crystal	symmetry	theory	interband ε2 (3 eV)	interband ε2 (5 eV)
La2Ag4InGa3	P-4m2	r2SCAN	9.8	6.5